DFT results

| Compound | Space group | System | Method | Remark | Result | experiment |
|---|---|---|---|---|---|---|
| K2Ca2SbBi | P4mm | - | r2SCAN | - | isotropic shear modulus μ (Hill approximation) 9.86 GPa; E_Hill 25.24 GPa; elastic stiffness c11 39.14 GPa; elastic stiffness c12 3.70 GPa; elastic stiffness c13 13.81 GPa | - |
| Sr3Bi2 intermetallic | R-3 | - | PET-MAD-S 1.6 (machine-learned potential) | - | isotropic shear modulus μ (Hill approximation) 17.41 GPa; E_Hill 42.60 GPa; elastic stiffness c11 54.86 GPa; elastic stiffness c12 19.30 GPa; elastic stiffness c13 12.15 GPa; elastic stiffness c33 38.96 GPa | - |
| Fe3Cu intermetallic | Pm-3m | - | PBEsol | doubtful | isotropic shear modulus μ (Hill approximation) 83.19 GPa; E_Hill 214.5 GPa; VRH Poisson's ratio 0.289; longitudinal wave velocity of the polycrystalline aggregate 5.640 km s⁻¹; transverse wave speed c_T in a polycrystalline solid 3.070 km s⁻¹; θ_D from elastic constants 460.3 K | - |
| NbMnGaC | P-6m2 | - | PET-OMat-S (machine-learned potential) | - | isotropic shear modulus μ (Hill approximation) 95.01 GPa; E_Hill 234.8 GPa; elastic stiffness c11 270.0 GPa; elastic stiffness c12 92.78 GPa; elastic stiffness c13 94.31 GPa; elastic stiffness c33 233.2 GPa | - |
| RbCaSbCl6 | P312 | - | PBEsol | - | isotropic shear modulus μ (Hill approximation) 4.94 GPa; E_Hill 13.18 GPa; elastic stiffness c11 27.10 GPa; elastic stiffness c12 16.77 GPa; elastic stiffness c13 9.54 GPa | - |
| VRu2Ga intermetallic | P42/mmc | - | PET-MAD-S 1.6 (machine-learned potential) | - | isotropic shear modulus μ (Hill approximation) 94.81 GPa; E_Hill 247.2 GPa; largest normal-mode wavenumber at the simulation cell's Brillouin-zone center 345.4 cm⁻¹; ΔE relative to the Fm-3m configuration 86.40 meV/atom; VRH Poisson's ratio 0.303; longitudinal wave velocity of the polycrystalline aggregate 5.807 km s⁻¹ | - |
| In2GeS5 | P1 | - | PET-MAD-S 1.6 (machine-learned potential) | - | isotropic shear modulus μ (Hill approximation) 12.62 GPa; E_Hill 31.20 GPa; VRH Poisson's ratio 0.235; longitudinal wave velocity of the polycrystalline aggregate 3.277 km s⁻¹; transverse wave speed c_T in a polycrystalline solid 1.927 km s⁻¹; θ_D from elastic constants 208.8 K | - |
| Nb3Ru4Sn intermetallic | R-3m | - | PET-MAD-S 1.6 (machine-learned potential) | doubtful: the cell is unstable against strain in DFT | isotropic shear modulus μ (Hill approximation) 26.85 GPa; E_Hill 76.78 GPa; elastic stiffness c11 242.6 GPa; elastic stiffness c12 151.6 GPa; elastic stiffness c13 144.8 GPa; elastic stiffness c33 279.8 GPa | - |
| lutetium copper oxide LuCu7O12 | Im-3 | - | MACE-MPA-0 (machine-learned potential) | - | isotropic shear modulus μ (Hill approximation) 59.00 GPa; E_Hill 159.5 GPa; elastic stiffness c11 244.2 GPa; elastic stiffness c12 147.5 GPa; elastic stiffness c44 67.43 GPa; VRH Poisson's ratio 0.352 | - |
| Sc8Sn4TeSe3 | R-3m | - | PBEsol | - | isotropic shear modulus μ (Hill approximation) 24.25 GPa; E_Hill 65.38 GPa; elastic stiffness c11 91.01 GPa; elastic stiffness c12 54.79 GPa; elastic stiffness c13 63.11 GPa; elastic stiffness c33 106.8 GPa | - |
| SrCa3MgIn3 intermetallic | R-3m | 50% unlike-species pairs, R-3m ordering | SevenNet-0 (machine-learned potential) | - | isotropic shear modulus μ (Hill approximation) 9.75 GPa; E_Hill 26.44 GPa; largest normal-mode wavenumber at the simulation cell's Brillouin-zone center 151.9 cm⁻¹; energy difference ΔE with respect to the R3m arrangement having 50% dissimilar-atom pairs 5.925 meV/atom; VRH Poisson's ratio 0.356; longitudinal wave velocity of the polycrystalline aggregate 3.331 km s⁻¹ | - |
| ordered Cs2KSb0.5P0.5 | P-6m2 | - | PBEsol | - | isotropic shear modulus μ (Hill approximation) 5.85 GPa; E_Hill 15.12 GPa; elastic stiffness c11 20.61 GPa; elastic stiffness c12 10.06 GPa; elastic stiffness c13 6.05 GPa | - |
| Rb2Sn2AsBi | P3m1 | - | SevenNet-l3i5 (machine-learned potential) | - | isotropic shear modulus μ (Hill approximation) 6.96 GPa; E_Hill 18.24 GPa; elastic stiffness c11 23.97 GPa; elastic stiffness c12 11.05 GPa; elastic stiffness c13 11.38 GPa; elastic stiffness c33 29.01 GPa | - |
| Rb2NbBr6 | Fm-3m | - | PET-MAD-S 1.6 (machine-learned potential) | - | isotropic shear modulus μ (Hill approximation) 6.67 GPa; E_Hill 17.21 GPa; elastic stiffness c11 18.49 GPa; elastic stiffness c12 11.14 GPa; elastic stiffness c44 9.94 GPa; VRH Poisson's ratio 0.289 | - |
| MgCuSSe | R3m | - | SevenNet-0 (machine-learned potential) | - | isotropic shear modulus μ (Hill approximation) 9.36 GPa; E_Hill 26.49 GPa; elastic stiffness c11 68.65 GPa; elastic stiffness c12 44.86 GPa; elastic stiffness c13 42.04 GPa; elastic stiffness c33 77.19 GPa | - |
| B1 LiH | - | - | PBEsol+D3(BJ) | - | isotropic shear modulus μ (Hill approximation) 50.86 GPa; E_Hill 108.6 GPa; elastic stiffness c11 109.9 GPa; elastic stiffness c12 7.85 GPa; elastic stiffness c44 50.75 GPa | shear modulus 35.6 GPa (polycrystal, 298 K, 7Li isotope, ultrasound), Young's modulus 76 GPa (polycrystal, 298 K, 7Li isotope, ultrasound), C11 66.8 GPa (single crystal, 298 K, 7Li isotope, adiabatic), C12 15.4 GPa (single crystal, 298 K, 7Li isotope, adiabatic), C44 46.37 GPa (single crystal, 298 K, 7Li isotope, adiabatic) |
| Zr3Pd3Al2Ga intermetallic | Amm2 | - | MACE-MPA-0 (machine-learned potential) | doubtful: it relaxed to a cell whose proportions differ from the given one's by over 8% | isotropic shear modulus μ (Hill approximation) 36.30 GPa; E_Hill 99.67 GPa; VRH Poisson's ratio 0.373; longitudinal wave velocity of the polycrystalline aggregate 4.925 km s⁻¹; transverse wave speed c_T in a polycrystalline solid 2.218 km s⁻¹; θ_D from elastic constants 284.6 K | - |
| InAl2NSb2 | Cm | - | PET-OMat-S (machine-learned potential) | - | isotropic shear modulus μ (Hill approximation) 19.97 GPa; E_Hill 51.51 GPa; VRH Poisson's ratio 0.289; longitudinal wave velocity of the polycrystalline aggregate 3.676 km s⁻¹; transverse wave speed c_T in a polycrystalline solid 2.002 km s⁻¹; θ_D from elastic constants 231.5 K | - |
| Cu2B2SSe3 | C2 | C2 order with 42% unlike pairs | MACE-MPA-0+D3(BJ) (machine-learned potential) | - | isotropic shear modulus μ (Hill approximation) 36.40 GPa; E_Hill 97.35 GPa; largest normal-mode wavenumber at the simulation cell's Brillouin-zone center 556.9 cm⁻¹; energy difference ΔE with respect to the C2 arrangement having 50% dissimilar-atom pairs 6.922 meV/atom; VRH Poisson's ratio 0.337; longitudinal wave velocity of the polycrystalline aggregate 5.263 km s⁻¹ | - |
| HfFeAl5 intermetallic | P4/mmm | - | MACE-MPA-0 (machine-learned potential) | - | isotropic shear modulus μ (Hill approximation) 89.53 GPa; E_Hill 221.2 GPa; elastic stiffness c11 232.1 GPa; elastic stiffness c12 69.60 GPa; elastic stiffness c13 96.98 GPa; elastic stiffness c33 271.4 GPa | - |
| Ni2AuAgSn4 | P2/m | - | PET-OMat-S (machine-learned potential) | - | isotropic shear modulus μ (Hill approximation) 32.41 GPa; E_Hill 85.78 GPa; VRH Poisson's ratio 0.324; longitudinal wave velocity of the polycrystalline aggregate 3.677 km s⁻¹; transverse wave speed c_T in a polycrystalline solid 1.878 km s⁻¹; θ_D from elastic constants 229.8 K | - |
| Sr6CSCl6 | P4/mmm | - | r2SCAN | - | isotropic shear modulus μ (Hill approximation) 22.63 GPa; E_Hill 56.46 GPa; elastic stiffness c11 91.97 GPa; elastic stiffness c12 11.60 GPa; elastic stiffness c13 12.42 GPa; elastic stiffness c33 79.43 GPa | - |
| Al5C3N | P63mc | - | PBEsol | - | isotropic shear modulus μ (Hill approximation) 112.9 GPa; E_Hill 277.4 GPa; elastic stiffness c11 334.8 GPa; elastic stiffness c12 120.6 GPa; elastic stiffness c13 61.33 GPa | - |
| Sc4SeS2 | R-3m | - | SevenNet-0 (machine-learned potential) | - | isotropic shear modulus μ (Hill approximation) 23.32 GPa; E_Hill 61.67 GPa; elastic stiffness c11 82.74 GPa; elastic stiffness c12 33.96 GPa; elastic stiffness c13 49.28 GPa; elastic stiffness c33 98.97 GPa | - |
| Zn2In3MnS8 | R-3m | - | SevenNet-l3i5 (machine-learned potential) | - | isotropic shear modulus μ (Hill approximation) 22.20 GPa; E_Hill 60.01 GPa; elastic stiffness c11 108.0 GPa; elastic stiffness c12 51.25 GPa; elastic stiffness c13 44.60 GPa; elastic stiffness c33 108.9 GPa | - |
| LaMgBi2 intermetallic | I4/mmm | - | SevenNet-0 (machine-learned potential) | - | isotropic shear modulus μ (Hill approximation) 16.24 GPa; E_Hill 42.96 GPa; elastic stiffness c11 73.44 GPa; elastic stiffness c12 39.98 GPa; elastic stiffness c13 26.57 GPa; elastic stiffness c33 46.84 GPa | - |
| potassium palladium silver oxide K5PdAgO2 | P4/mmm | - | GAM | - | isotropic shear modulus μ (Hill approximation) 11.04 GPa; E_Hill 27.84 GPa; elastic stiffness c11 38.84 GPa; elastic stiffness c12 6.21 GPa; elastic stiffness c13 8.33 GPa | - |
| hafnium cobalt oxide Hf3CoO | Cmcm | - | PET-OMat-S (machine-learned potential) | - | isotropic shear modulus μ (Hill approximation) 74.80 GPa; E_Hill 190.8 GPa; VRH Poisson's ratio 0.275; longitudinal wave velocity of the polycrystalline aggregate 4.326 km s⁻¹; transverse wave speed c_T in a polycrystalline solid 2.409 km s⁻¹; θ_D from elastic constants 318.8 K | - |
| Al2GeTe | I-42d | at p = 4 GPa | PET-OMAD-S (machine-learned potential) | - | isotropic shear modulus μ (Hill approximation) 26.60 GPa; E_Hill 70.84 GPa; elastic stiffness c11 92.10 GPa; elastic stiffness c12 59.61 GPa; elastic stiffness c13 58.24 GPa; elastic stiffness c33 94.90 GPa | - |
| ordered Ba0.5Sr0.5SnSe2 | P2/m | - | r2SCAN | - | isotropic shear modulus μ (Hill approximation) 25.40 GPa; E_Hill 64.46 GPa; VRH Poisson's ratio 0.269; longitudinal wave velocity of the polycrystalline aggregate 3.920 km s⁻¹; transverse wave speed c_T in a polycrystalline solid 2.204 km s⁻¹ | - |
| Ru9Pt | P-6m2 | - | MACE-MPA-0 (machine-learned potential) | - | isotropic shear modulus μ (Hill approximation) 189.2 GPa; E_Hill 477.5 GPa; elastic stiffness c11 636.8 GPa; elastic stiffness c12 202.2 GPa; elastic stiffness c13 186.3 GPa; elastic stiffness c33 592.1 GPa | - |
| niobium tin germanide Nb3SnGe5 | C2 | - | MACE-MPA-0 (machine-learned potential) | - | isotropic shear modulus μ (Hill approximation) 95.95 GPa; E_Hill 244.2 GPa; VRH Poisson's ratio 0.273; longitudinal wave velocity of the polycrystalline aggregate 6.102 km s⁻¹; transverse wave speed c_T in a polycrystalline solid 3.412 km s⁻¹; θ_D from elastic constants 439.5 K | - |